Simulation summary

crystal & space group & case & method & remark & result \\
\hline
Sr$_{4}$Te$_{3}$S & Pm$\bar{3}$m & - & DFT-PBEsol & - & direction-averaged hole mass m$_{h}$ (harmonic mean) 0.342 m_e; G$_{VRH}$ 23.83 GPa; E$_{VRH}$ 59.23 GPa; maximum zone-centre vibrational frequency of the computational cell 148.2 cm-1; alloy formation enthalpy from the Fm$\bar{3}$m parent compounds SrTe and SrS 68.97 meV/atom; isotropic Poisson ratio (VRH) 0.243 \\
bismuth(I) bromide & P$\bar{1}$ & Pb$_{\mathrm{Bi}}$ center (site 1 of 4), 1/16 substitution & SevenNet-l3i5 (machine-learned potential) & doubtful: it includes the strain energy of another functional's geometry & substitution energy -0.42 eV \\